Simulation summary

| Formula | Space group | System | Method | Remark | Result |
|---|---|---|---|---|---|
| rhombohedral Sn$_{2}$GeSi (11-20) surface | R3m | 8.6 Å layer with hydrogen surface passivation | HSEsol | - | ionization potential 4.92 eV |
| ZnTe | - | (10-10)-oriented film, around 7 Å in thickness | HSE06@PBE | - | ionization potential 5.65 eV |
| Sn3GeSe4 | - | sheet | HSE06@PBE | - | calculated band gap 1.29 eV |
| thortveitite (Sc$_{2}$Si$_{2}$O$_{7}$) | - | magnesium on the scandium site, 25% Mg doping | LDA | - | net spin moment of the cell 0.977 μB; largest spin moment on one atom 0.115 μB |
| hexagonal TaMoCN (11-20) surface | P-6m2 | 7.3 Å thick layer | GGA-PBEsol | - | density of states within about 0.2 eV of the Fermi level 0.507 states/eV per atom |
| tetragonal KIn$_{2}$Ga$_{2}$ | I4/mmm | neutral gallium on the indium site, 25-atom host supercell | r²SCAN | - | density of states within about 0.4 eV of the Fermi level 0.296 states/eV per atom |
| rhombohedral SnGeSi$_{14}$ | R3 | - | GGA-PBEsol | - | energy of formation 0.14 eV per atom |
| monoclinic TaNbO$_{5}$ | Pm | phosphorus on the oxygen site (site 5 of 5), 1 in every 20 substituted | GGA-PBE | - | substitution energy 5.74 eV |
| rhombohedral PbSnSSe (11-20) surface | R3m | 6.3 Å thick layer | GGA-PBEsol | - | electron affinity 3.99 eV |
| zeta-Nb$_{4}$C$_{3}$ (11-20) surface | - | 7.8 Å thick layer | GGA-PBE | - | calculated band gap 0.00 eV |
| tetragonal Li$_{2}$Sn$_{5}$ (100) surface | P4/mbm | 10.2 Å thick layer | r²SCAN | - | density of states within about 0.2 eV of the Fermi level 0.475 states/eV per atom |
| tetragonal TiCu$_{6}$Ga | P4/mmm | lithium on the gallium site, 1 in every 4 substituted | rev-vdW-DF2 | - | density of states within about 0.4 eV of the Fermi level 0.660 states/eV per atom |
| rhombohedral Ga$_{4}$AlN$_{3}$P$_{2}$ (11-20) surface | R3m | 5.1 Å thick layer | r²SCAN | - | ionization potential 5.36 eV |
| trigonal SnGe$_{7}$ | P3m1 | bismuth on the tin site, 1 in every 4 substituted | LDA | doubtful: it includes the strain energy of another functional's geometry | substitution energy 0.85 eV |
| orthorhombic Ta$_{2}$O$_{5}$ (010) surface | Pmmn | 13.1 Å thick layer | GGA-PBE | - | mean distance to the nearest neighbour 1.916 Å; distance between the film's outermost nuclei 11.06 Å; shortest distance between two atoms 1.866 Å |
| rhombohedral SrHfCO | R3m | - | MACE-MPA-0 (machine-learned potential) | - | energy of formation -1.48 eV per atom |